Computed values

An Y-for-Si substitution (Y_{Si}) in titanium disilicide (TiSi2) (Cmcm, #63) (most favorable crystallographically distinct site) was studied in DFT (r2SCAN) (remark: not checked against measurements), where its solution energy of Y relative to bulk Y and bulk Si equals 2.22 eV.
Within DFT (r2SCAN), Cl bound to the Ti vacancy in pentatitanium trisilicide (Ti5Si3) (P63/mcm, #193) (lowest of the inequivalent Ti sites, Cl coordinated by 5 Ti, vacancy formation included, Cl from HCl releasing H2, removed Ti referenced to the pure element) (remark: not checked against measurements; a site further from the vacancy may bind it more) is found to have an energy of solution ΔE_sol (ZPE not included) of 2.08 eV and a solution energy E_sol including zero-point energy of 2.08 eV.
Within DD-PBE0 on r2SCAN geometries, interstitially incorporated Mo in amorphous MgAl2O4 (charge +4, Fermi level at the gap centre, ⟨lowest-energy site⟩ averaged over the simulation cells) (remark: not checked against measurements; a learned potential made the glass) is found to have a dissolution energy with respect to a free Mo atom of -3.39 eV.
A He interstitial defect (He_{i}) in ScAl (Pm-3m, #221) (He(g) → He at the minimum-energy site, 2 Sc in its coordination shell) was studied in RPBE on rescaled r2SCAN geometries (remark: not checked against measurements), where its energy of solution ΔE_sol (ZPE not included) equals 2.99 eV and its solution energy including r2SCAN zero-point energy equals 3.09 eV.
Within RPBE on r2SCAN geometries, Na on Zr's site in Zr (P63/mmc) (remark: not checked against measurements) is found to have a solution energy of Na relative to bulk Na of 1.62 eV.
Within DFT (r2SCAN), a Ru-for-Ni substitution (Ru_{Ni}) in nickel disilicide (NiSi2) (Fm-3m, #225) (remark: not checked against measurements) is found to have a solution energy of Ru relative to bulk Ru and bulk Ni of -0.70 eV.
Within HSE06 on r2SCAN geometries, interstitially incorporated K in amorphous HfAl2O5 (charge +1, Fermi level at the gap centre, ⟨lowest-energy site⟩ averaged over the simulation cells) (remark: not checked against measurements; a learned potential made the glass; the glass settled further in some cells) is found to have a dissolution energy with respect to a free K atom of -2.09 eV.
A Cr-for-Zr substitution (Cr_{Zr}) in zirconium carbide (ZrC) (Fm-3m, #225) (element-rich limits at μi = μi(pure element) or where a vacancy formation energy reaches zero, other compounds neglected) was studied in PBEsol on r2SCAN geometries (remark: not checked against measurements), where its dissolution energy of Cr from bulk Cr (Zr-rich) equals 2.70 eV and its dissolution energy of Cr from bulk Cr (C-rich) equals 1.74 eV.
Within PBEsol on r2SCAN geometries, a Mo-for-Si substitution (Mo_{Si}) in trinickel silicide (Ni3Si) (Pm-3m, #221) (remark: not checked against measurements) is found to have a solution energy of Mo relative to bulk Mo and bulk Si of 2.07 eV.
Within DFT (r2SCAN), an extra Ni atom in amorphous ZrSiO4 (charge +1, Fermi level at mid-gap, mean over cells' lowest sites) (remark: not checked against measurements; a learned potential made the glass) is found to have a solution energy relative to bulk Ni of 0.66 eV and a dissolution energy with respect to a free Ni atom of -3.93 eV.
interstitially incorporated Ru in amorphous Y2Si2O7 (charge +4, Fermi level at the gap centre, ⟨lowest-energy site⟩ averaged over the simulation cells) was studied in DD-PBE0 on r2SCAN geometries (remark: not checked against measurements; a learned potential made the glass), where its dissolution energy with respect to a free Ru atom equals -1.27 eV.
Within RPBE on r2SCAN geometries, a Hf-for-Si substitution (Hf_{Si}) in titanium silicon carbide (Ti3SiC2) (P63/mmc, #194) (remark: not checked against measurements) is found to have a solution energy of Hf relative to bulk Hf and bulk Si of 1.65 eV.
One Xe atom in bond-switch-generated a-SiO2 of normal density (most stable location in one simulation box, center-to-nearest-atom distance in undisturbed glass: 3.22 Å, shortest contact: Xe···O 3.28 Å) was studied in rev-vdW-DF2 on r2SCAN+rVV10 geometries (remark: not checked against measurements; the glass is a bond-switching model), where its insertion energy (from the gas phase, negative when bound) equals -0.30 eV.
Within PBEsol on r2SCAN geometries, V on Ti's site in TiC (Fm-3m) (remark: not checked against measurements) is found to have a solution energy of V relative to bulk V and bulk Ti of 0.66 eV.
Within RPBE on r2SCAN geometries, a Mg interstitial defect (Mg_{i}) in vanadium nitride (VN) (P-6m2, #187) (remark: not checked against measurements; a structure wasn't relaxed in its final electronic state) is found to have a solution energy of Mg relative to bulk Mg of 10.01 eV.
Within RPBE on r2SCAN geometries, Sn on Ti's site in TiSi (Pnma) (rich limits set by the pure elements or spontaneous vacancies, ignoring other compounds) (remark: not checked against measurements) is found to have a dissolution energy of Sn from bulk Sn (Ti-rich) of 4.54 eV and a dissolution energy of Sn from bulk Sn (Si-rich) of 3.06 eV.
Within PBEsol on rescaled r2SCAN geometries, S bound to the Al vacancy in purple plague (AuAl2) (Fm-3m, #225) (S neighbouring 4 Au and 6 Al, vacancy creation included, S from H2S precursor giving off H2, Al removed to its elemental phase) (remark: not checked against measurements) is found to have an energy of solution ΔE_sol (ZPE not included) of 1.69 eV and a solution energy including r2SCAN zero-point energy of 1.59 eV.
Within r2SCAN+rVV10, one Ne atom in glassy ZrSiO4 (most stable location in one simulation box, center-to-nearest-atom distance in undisturbed glass: 2.81 Å, shortest contact: Ne···O 2.83 Å) (remark: not checked against measurements; a learned potential made the glass) is found to have an insertion energy (from the gas phase, negative when bound) of -0.16 eV and a change in zero-point energy on dissolution of 0.01 eV.
Within DFT (r2SCAN), interstitially incorporated Ti in amorphous Al3O3N (charge +1, Fermi level at the gap centre, ⟨lowest-energy site⟩ averaged over the simulation cells) (remark: not checked against measurements; a learned potential made the glass; charge or spin leaves the guest in some cells) is found to have a solution energy relative to bulk Ti of 0.72 eV and a dissolution energy with respect to a free Ti atom of -3.92 eV.
Within DFT (r2SCAN), an Ir-for-Ni substitution (Ir_{Ni}) in nickel monosilicide (NiSi) (Pnma, #62) (remark: not checked against measurements) is found to have a solution energy of Ir relative to bulk Ir and bulk Ni of -0.57 eV.
A Br interstitial defect (Br_{i}) in platinum dialuminide (PtAl2) (Fm-3m, #225) (energetically most favorable site, Br dislodges Pt and takes its place, 8 Al and 1 Pt around Br, host Pt moved off regular sites, for HBr decomposing to dissolved Br and free H2) was studied in PBEsol on rescaled r2SCAN geometries (remark: not checked against measurements; the lowest interstitial has a host atom off its site, which may take a high barrier to reach; in the undisturbed crystal it would dissolve less, bind to vacancies much more strongly and perhaps move faster), where its energy of solution ΔE_sol (ZPE not included) equals 1.35 eV and its solution energy including r2SCAN zero-point energy equals 1.34 eV.
Within DFT (r2SCAN), Ca on Ru's site in Ru (P63/mmc) (remark: not checked against measurements) is found to have a solution energy of Ca relative to bulk Ca of 2.59 eV.
Within RPBE on r2SCAN geometries, Ca on Si's site in MoSi2 (I4/mmm) (rich limits set by the pure elements or spontaneous vacancies, ignoring other compounds) (remark: not checked against measurements; may not be converged with the cell's size) is found to have a dissolution energy of Ca from bulk Ca (Mo-rich) of 2.88 eV and a dissolution energy of Ca from bulk Ca (Si-rich) of 3.57 eV.
Within DFT (r2SCAN), a Sb-for-W substitution (Sb_{W}) in tungsten disilicide (WSi2) (I4/mmm, #139) (element-rich limits at μi = μi(pure element) or where a vacancy formation energy reaches zero, other compounds neglected) (remark: not checked against measurements; may not be converged with the cell's size) is found to have a dissolution energy of Sb from bulk Sb (W-rich) of 7.59 eV and a dissolution energy of Sb from bulk Sb (Si-rich) of 6.65 eV.
Li on Hf's site in HfC (Fm-3m) (rich limits set by the pure elements or spontaneous vacancies, ignoring other compounds) was studied in DFT (r2SCAN) (remark: not checked against measurements), where its dissolution energy of Li from bulk Li (Hf-rich) equals 5.47 eV and its dissolution energy of Li from bulk Li (C-rich) equals 4.02 eV.
A Hf-for-Ta substitution (Hf_{Ta}) in tantalum carbide (TaC) (Fm-3m, #225) was studied in PBEsol on r2SCAN geometries (remark: not checked against measurements), where its solution energy of Hf relative to bulk Hf and bulk Ta equals -0.86 eV.
an interstitial rhodium impurity in amorphous hydrogenated carbon (a-C:H, 36% H) (charge +1, Fermi level at the gap centre, ⟨lowest-energy site⟩ averaged over the simulation cells) was studied in DFT (r2SCAN) (remark: not checked against measurements; the glass is a bond-switching model; the glass settled further in some cells), where its solution energy relative to bulk Rh equals 2.69 eV and its dissolution energy with respect to a free Rh atom equals -2.71 eV.
Within PBEsol on r2SCAN geometries, Be on B's site in ZrB2 (P6/mmm) (rich limits set by the pure elements or spontaneous vacancies, ignoring other compounds) (remark: not checked against measurements; may not be converged with the cell's size) is found to have a dissolution energy of Be from bulk Be (Zr-rich) of -0.65 eV and a dissolution energy of Be from bulk Be (B-rich) of 0.97 eV.
Within r2SCAN+rVV10 on r2SCAN geometries, an extra Zn atom in amorphous Na2Si2O5 (charge +2, Fermi level at mid-gap, mean over cells' lowest sites) (remark: not checked against measurements; a learned potential made the glass) is found to have a solution energy relative to bulk Zn of 0.05 eV and a dissolution energy with respect to a free Zn atom of -1.63 eV.
A Fe-for-Ru substitution (Fe_{Ru}) in Ru2Al3 (I4/mmm, #139) was studied in RPBE on r2SCAN geometries (remark: not checked against measurements), where its solution energy of Fe relative to bulk Fe and bulk Ru equals 1.22 eV.
an extra Cd atom in porous organosilicate glass (SiCOH) with two methyl groups to three Si (charge 0, mean over cells' lowest sites) was studied in PBEsol on r2SCAN geometries (remark: not checked against measurements; the glass is a bond-switching model), where its solution energy relative to bulk Cd equals 1.12 eV and its dissolution energy with respect to a free Cd atom equals -0.07 eV.
Within r2SCAN+rVV10, one N2 molecule in glassy HfAl2O5 (most stable location in one simulation box, center-to-nearest-atom distance in undisturbed glass: 0.67 Å, shortest contact: N···Al 2.02 Å) (remark: not checked against measurements; a learned potential made the glass; bonds of the glass change; for the intact gas, which may also react with the glass) is found to have an insertion energy (from the gas phase, negative when bound) of 0.65 eV and a change in zero-point energy on dissolution of 0.08 eV.